Calculated properties

Within r²SCAN+rVV10, RbYCuBr6 (P1) is found to have a CBM effective mass of 21.00 m_e. RbSmS2 (R-3m) was studied in r²SCAN+rVV10, where its CBM effective mass equals 0.55 m_e. Ca10(AsO4)6Se (P-3) was studied in DFT-r2SCAN, where its CBM effective mass equals 0.47 m_e. Rb3Eu(BO3)2 (Pnnm) was studied in DFT-r2SCAN, where its CBM effective mass equals 7.60 m_e. Cs3Y2BiSe6 (C2/m) was studied in r²SCAN+rVV10, where its CBM effective mass equals 0.58 m_e. Within r²SCAN+rVV10, Cs3NaAg2As2 (Pm) is found to have a CBM effective mass of 0.45 m_e. Within r²SCAN+rVV10, Na6Sn2Se7 (C2/c) is found to have a CBM effective mass of 0.32 m_e. Cs3La2BiSe6 (C2/m) was studied in r²SCAN+rVV10, where its CBM effective mass equals 0.68 m_e. Within r²SCAN+rVV10, PdTaF6 (C2/m) is found to have a CBM effective mass of 49.00 m_e. Li3Bi2NpSe6 (C2/m) was studied in DFT-r2SCAN, where its CBM effective mass equals 0.71 m_e. Within r²SCAN+U+rVV10, CsMgTiBr6 (C2) is found to have a CBM effective mass of 12.00 m_e. Within r²SCAN+rVV10, C12H5Cl5 (P-1) is found to have a CBM effective mass of 2.60 m_e. Within DFT-r2SCAN, RhSi3P2 (P1) is found to have a CBM effective mass of 0.35 m_e. Within DFT-r2SCAN, BaV2TeO8 (P2_1/c) is found to have a CBM effective mass of 30.00 m_e. GdCu2InO4 (P-3m1) was studied in DFT-r2SCAN, where its CBM effective mass equals 0.53 m_e. Within DFT-r2SCAN, SrRuO4 (I4_1/amd) is found to have a CBM effective mass of 9.00 m_e.